Calculated properties

Within RPBE//rev-vdW-DF2, the cleavage of adsorbed Ta(CH₃O)₃N into adsorbed Ta(CH₃O)₃ and one N adatom on the N-terminated (101̄1) face of epsilon-TaN (remark: the saddle is mainly another motion than the bond's breaking) is found to have an activation energy (E_a) relative to the adsorbed reactant state of 1.90 eV.
Within HSE06 on r2SCAN geometries, an additional lithium atom in an amorphous Si-rich SiN:H matrix with 13 atomic percent hydrogen (charge state +1, E_F at midgap, averaged over the lowest-energy site of each cell) (remark: not checked against measurements; the glass is a bond-switching model) is found to have an E_sol vs. isolated Li atom of -2.59 eV.
Within HSE06 on r2SCAN geometries, an O atom (bonded to 2 Ga and 1 Zn; 3.72 Å from the defect) at an O vacancy (charge 0; the missing O was bonded to 1 In, 1 Ga and 2 Zn; nearest metals Zn at 1.8 Å, Ga at 2.1 Å, In at 2.5 Å, Zn at 2.6 Å and Zn at 2.9 Å) in amorphous In-Ga-Zn-O (In:Ga:Zn = 1:1:2) (remark: such values missed their lab check; a learned potential made the glass) is found to have a ¹⁷O quadrupole coupling constant (C_Q) of 4.61 MHz.
the gas-phase dissociative ionization e⁻ + CF3C≡CH → CF3CC⁺ (rearranged) + H + 2 e⁻ (parent molecule: 3,3,3-trifluoropropyne) was studied in r2SCAN-D4//ωB97X-D3(BJ), where its thermodynamic threshold energy at 0 K equals 15.70 eV.
Within HSE06 ΔSCF, an O atom (bonded to 2 Si at 1.58 to 1.75 Å with an angle of 155°; 2.3 Å from the defect's centre; 1.6 Å into the amorphous SiO2 from the interface at the C face (000-1) of 4H-SiC) at interstitial H (charge -1; 1.7 Å into the amorphous SiO2 from the interface at the C face (000-1) of 4H-SiC) in a stack of SiO₂/4H-SiC (polar faces) (remark: atoms' shifts narrowly missed their lab check; one small model of the interface; atoms move off their sites) is found to have an O 1s XPS peak shift toward higher binding energy from the average position inside the amorphous SiO₂ before the defect is introduced of -2.19 eV.
Within HSE06 on r2SCAN geometries, an O atom (bonded to 1 In and 3 Zn; 3.64 Å from the defect) at an O vacancy (charge +2; the missing O was bonded to 2 Ga and 1 Zn; nearest metals Zn at 1.7 Å, Ga at 2.6 Å, Ga at 2.8 Å, Ga at 3.6 Å and Ga at 3.7 Å) in low-density amorphous structure of InGaZnO₄ at 5.24 grams per cubic centimetre (remark: such values missed their lab check; a learned potential made the glass; includes a lasting rearrangement of the glass) is found to have a ¹⁷O quadrupole coupling constant (C_Q) of 1.59 MHz.
Within r²SCAN, Zn on the Si site at the (110) twin boundary in MnP-type NiSi (solute coverage 1.47 atoms/nm²) is found to have a minimum Zn–Ni separation of 2.40 Å, a minimum Zn–Si separation of 2.49 Å, a Zn solute Bader net charge of 0.32 e and an expansion normal to the boundary relative to the clean boundary of -0.01 Å.
Within vdW-DF2, O2 adsorbed on bare RuAl(110) (coverage 1.00 per nm², reacted: split into 2 × O (on Al and Ru), 1 O-O bond opened) (remark: the same calculation in r2SCAN+rVV10 missed its lab check; other products may be lower) is found to have a reaction energy for chemisorption from the gas, with reaction at the surface (negative = exothermic) of -6.49 eV.
A Ga atom (bonded to 4 O; 3.02 Å from the defect) at an O vacancy (charge +2; the missing O was bonded to 2 In and 1 Ga; nearest metals In at 2.0 Å, In at 2.4 Å, Ga at 2.6 Å, Ga at 3.0 Å and Ga at 3.4 Å) in amorphous In-Ga-Zn-O (In:Ga:Zn = 3:2:1) was studied in LAK on r2SCAN geometries (remark: such values missed their lab check; a learned potential made the glass), where its ⁷¹Ga quadrupolar coupling constant C_Q equals -12.0 MHz.
a 4-atom Al cluster on Ru(0001), with a full layer of H in fcc hollows (unreacted with the surface) was studied in r2SCAN+rVV10 (remark: this method missed its lab check; a larger cell may hold a lower, longer shape; rests on an intact structure that is metastable against reacting with the surface), where its energy of the heaped or upright form less the flat-lying form equals 0.33 eV.
Within RPBE on rescaled r2SCAN geometries, interstitial helium (Heᵢ) diffusion in rhodium metal [Fm3̄m, no. 225] (remark: not checked against measurements) is found to have a classical energy barrier to three-dimensional migration (no ZPE) of 0.18 eV and a 3D diffusion barrier with r2SCAN zero-point correction of 0.14 eV.
Within r2SCAN+rVV10, Si2H6 adsorbed on 4H-SiC(0001), with one H on each top Si atom (coverage 1.02 per nm², intact) (remark: some Bader basins are ill defined) is found to have an adsorbate charge state from Bader charge analysis (net charge, electron gain negative) of 0.00 e.
Within PBEsol on r2SCAN geometries, one impact of a neutral 50 eV Ar atom on clean (100) surface of silicon with buckled dimers in a p(2×2) arrangement (incident at 55° from the normal, on a line that passes 0.80 Å from Si at the top and 1.31 Å from Si 1.4 Å below the top, slab at 0 K) (remark: not checked against measurements; one trajectory, not a mean) is found to have an energy of the relaxed post-impact slab and all outgoing species at rest, relative to the initial slab plus the isolated projectile of 4.11 eV.
Within r2SCAN+rVV10, an isolated slab with 6 metal-atom layers built from bulk ferroelectric Pca21 Hf₀.₅Zr₀.₅O₂ in the (010) orientation (spontaneous polarization along c, Hf/Zr/Hf/Zr plane sequence, top and bottom surfaces each with 2 HCl added per 27 Å²) (remark: not checked against measurements) is found to have a surface energy (mean of both faces, relative to the crystal and free HCl at 0 K) of -0.3 J/m2, an E_rel w.r.t. monoclinic P21/c bulk and HCl(g) at 0 K of -39.6 meV per cation, a relative energy of the parent bulk polymorph, referenced to bulk monoclinic P21/c of 38.7 meV per cation and a ΔE per adsorbed HCl with respect to the clean film (negative when adsorption is favored) of -2.060 eV.
Within PBEsol + Boltzmann transport with electron-phonon scattering, hcp magnesium metal [P6₃/mmc, no. 194] (remark: the same calculation in r2SCAN missed its lab check on Hall coefficients for a constant mean free path) is found to have an ordinary Hall coefficient R_0 at 295 K in a weak field parallel to a (negative for electron-like carriers) of -0.670 ×10⁻¹⁰ m³/C, a low-field ordinary R_H (295 K, H ∥ c) of -1.00 ×10⁻¹⁰ m³/C, an ordinary ⟨R_H⟩ (295 K, B → 0, orientation average) of -0.782 ×10⁻¹⁰ m³/C and a 295 K Hall mobility calculated from directional means (phonon scattering only) of 21 cm²/(V s).
Within r2SCAN with HSE06 band edges, a carbon-for-yttrium substitution in Al₃YN₄ [Cm, no. 8] (atomically ordered alloy, growth limit most favourable to defect formation, carbon and yttrium chemical potentials of 0 and -2.89 eV, respectively, measured from the elements) (remark: the host itself is unstable; the chemical potentials are unsure; not checked against measurements) is found to have a formation energy at the VBM for charge state +1 of -0.99 eV, a formation energy at the VBM for charge state -1 of 4.80 eV and a formation energy for E_F in the middle of the band gap of 0.87 eV.
Within LC-ωPBE-D3(BJ)/SMD//B3LYP-D4, aqueous Ge-O scission with H₂O₂ as the etching species (no O-O cleavage, Ge(OH)₃-OGeH₃ cluster for GeO₂) (3 additional explicit H₂O, etchant at 1 mol L⁻¹, associative reaction path) (remark: this method missed its lab check; in ωB97M-V/SMD it lies below a neighboring minimum, so is no barrier from that side) is found to have a G_rel of the 3rd TS (H transfer, T = 25 °C, zero at separated reactants) of 56.1 kJ mol⁻¹.
Within harmonic transition-state theory on RPBE//rev-vdW-DF2, Ir(CH₂CHCH₂)₃* → Ir(CH₂CHCH₂)₂* + CH₂CHCH₂* on Ir(211) is found to have a log10 of the forward rate constant in s⁻¹ at 200 °C of 11.5, a log10 of the forward rate constant in s⁻¹ at 300 °C of 11.8, a log10 of the forward rate constant in s⁻¹ at 400 °C of 12.0, a log10 of the reverse rate coefficient in s⁻¹ per surface site at 300 °C, for unit coverages of the reacting species of -4.5 and a log10 of the reaction probability per incident gas molecule at 300 °C of 0.0.
Within r²SCAN, SnPdCa [Pnma, no. 62] (r2SCAN-relaxed structure, b < a < c) is found to have a ballistic-limit conductance per cross-sectional area, current crossing the (111) plane of 0.388 ×10¹⁵ S/m².
A carbon-for-silicon substitution paired with a vacant oxygen site in low quartz (silicon dioxide) (charge -1, spin 1/2, about C1 symmetry, nucleus: O with 2 Si at 1.62 to 1.65 Å, 3.08 Å from the atom with the most spin) was studied in HSE06, where its integrated p spin density inside the atomic PAW sphere equals 0.003 electrons.
The reaction Ru(tmm)(CO)2* + H2 → Ru(tmm)(CO)2(H2) (which leaves the surface) on amorphous Si3N4 with 4.3 NH2 and 4.3 NH per nm², carrying the product of Ru(tmm)(CO)3 → Ru(tmm)(CO)2* + CO (A = 1.16 nm² per cell) was studied in optB88-vdW//r2SCAN+rVV10 (remark: not checked against measurements; a higher saddle may lie on the way; its edge-sharing tetrahedra may be unusually reactive; one patch of a glass that a learned potential made; the slab has a lower form), where its activation energy from the adsorbed state equals 0.93 eV and its transition-state energy relative to the separated reactants equals 0.81 eV.
Within HSE06 on r2SCAN geometries, an O atom (bonded to 3 In at 2.04 to 2.08 Å) in In-Ga-O in the amorphous phase (In:Ga at. ratio 3:1) (melt-quench model no. 2, without defects) (remark: such values missed their lab check; a learned potential made the glass) is found to have a ¹⁷O quadrupole coupling constant (C_Q) of 5.33 MHz.
Within ωB97M-V/SMD//B3LYP-D4, the aqueous cleavage of the Si-O bond of Si(OSiH3)2F-OSiH3 (a cluster model of SiO2) by water (helped by H3PO4) (3 further explicit waters, etchant at 1 mol/L, associative path) (remark: this method missed its lab check) is found to have a reactant-complex free energy at 25 °C, referenced to the free reactants of 34.3 kJ mol⁻¹, a ΔG‡(TS1) vs. separated reactants (Si–O formation, 25 °C) of 60.4 kJ mol⁻¹, a relative Gibbs energy of intermediate 1 (adduct, 25 °C, separated reactants = 0) of 48.7 kJ mol⁻¹, a relative Gibbs energy of the adduct INT2 (25 °C, separated reactants as zero) of 63.1 kJ mol⁻¹, a Gibbs energy of the third reaction intermediate (adduct) minus the summed Gibbs energies of the individual reactants at 25 °C of 67.0 kJ mol⁻¹ and a ΔG_PC relative to isolated reactants (T = 25 °C) of 42.6 kJ mol⁻¹.
aqueous [AuCl3(OH)]⁻ (square planar, singlet) was studied in ωB97M-V/SMD//B3LYP-D4 with no outer waters, where its intrinsic atomic orbital (IAO) charge of the Au atom equals 1.19 e, its average Cl ligand charge (IAO) equals -0.55 e, its IAO charge on the hydroxide ligand equals -0.55 e and its maximum hydrogen IAO charge equals 0.386 e.